Computed values

Calculations on Zn2Sn2Ge2P2BiAs (P1) (2 + 2 superlattice) with v2-sregTM yield a density of states within about 0.4 eV of the Fermi level of 0.137 states/eV per atom. Calculations on Mg2TiVIr2Zn2 (Pmn21, #31) (2/2 superlattice) with DFT-LDA yield a density of states within about 0.4 eV of the Fermi level of 0.602 states/eV per atom, a shear modulus (Hill average) of 51.31 GPa, a Young's modulus (Hill average) of 139.7 GPa, a Poisson's ratio (Hill average) of 0.361, a longitudinal speed of sound in a polycrystal of 4.911 km/s and a transverse speed of sound in a polycrystal of 2.290 km/s. Calculations on MoCoRhAl3 (P4/mmm, #123) (1/1 superlattice) with r²SCAN yield a density of states within about 0.4 eV of the Fermi level of 0.622 states/eV per atom. Calculations on CoNiInSb (Pmn21, #31) with LAK yield a density of states within about 0.4 eV of the Fermi level of 0.602 states/eV per atom. Calculations on YSiGe (P6/mmm) (4 + 4 superlattice) with mBEEF yield a density of states within about 0.4 eV of the Fermi level of 0.488 states/eV per atom. Calculations on Ti3Zn (Pm-3m, #221) with HSE yield a density of states within about 0.4 eV of the Fermi level of 0.785 states/eV per atom. With GGA-PBEsol, we obtain for WPtCu (P4/nmm) a density of states within about 0.4 eV of the Fermi level of 0.425 states/eV per atom. With r²SCAN, we obtain for CrCo2In (Fm-3m, #225) a density of states within about 0.4 eV of the Fermi level of 1.070 states/eV per atom, a spin polarisation near the Fermi level of 11.80 % and a largest spin moment on one atom of 2.124 μB. Calculations on Co2PtGa3 (P4/mmm, #123) with GGA-PBEsol yield a density of states within about 0.4 eV of the Fermi level of 0.422 states/eV per atom. Calculations on Ti2HfTaC2N2 (C2/m, #12) (2/2 superlattice) with GGA-PBEsol yield a density of states within about 0.4 eV of the Fermi level of 0.333 states/eV per atom. With MVS, we obtain for Po3P2 (R-3m, #166) (remark: doubtful) a density of states within about 0.4 eV of the Fermi level of 0.312 states/eV per atom. With GGA-PBEsol, we obtain for La2CoNiCu2Si4 (P4mm, #99) (1/1 superlattice) a density of states within about 0.4 eV of the Fermi level of 0.546 states/eV per atom. Calculations on Ga2AsSb (R-3m) with GGA-PBEsol yield a density of states within about 0.4 eV of the Fermi level of 0.460 states/eV per atom. Calculations on ZrTiTa2V4Ge4 (Pmm2, #25) (2/2 superlattice) with r2SCAN-L yield a density of states within about 0.4 eV of the Fermi level of 0.510 states/eV per atom. With mTASK, we obtain for silver indium selenide (R3m, #160) a density of states within about 0.4 eV of the Fermi level of 0.120 states/eV per atom. With r²SCAN, we obtain for Pd2Pt2SiGe (P3m1) (2 + 2 superlattice) a density of states within about 0.4 eV of the Fermi level of 0.298 states/eV per atom.